Formula & System & Functional & Remark & Result \\
\hline
aqueous cleavage of the Si-O bond of Si(OH)3-OH by water (helped by NH4⁺) & 3 extra explicit H2O, [etchant] = 1 M, associative pathway & LC-ωPBE-D3(BJ)/SMD//B3LYP-D4 & this method missed its lab check & Gibbs free energy of association of the separated reactants into the reactant complex at 25 °C 21.2 kJ mol⁻¹; Gibbs free energy change for forming the intermediate adduct from the separated reactants at 25 °C 89.4 kJ mol⁻¹; ΔG_PC relative to isolated reactants (T = 25 °C) 23.2 kJ mol⁻¹ \\
a (100) superlattice of anatase TiO2 and SiO2 & 3 and 1 cation planes in turn, stress-free, space group Pmma, the ideal anatase cell's axes & DFT-LDA & the same calculation in r2SCAN+rVV10 missed its lab check & ω_soft (E ∥ a) 243 cm^-1; b-axis soft-mode frequency 263 cm^-1; ω_soft (E ∥ c) 191 cm^-1; ratio of the soft-mode dielectric strength to the ionic permittivity along a 0.21; soft-mode fraction of the ionic dielectric constant along b 0.35; relative contribution of the soft mode to the lattice dielectric constant along c 0.10 \\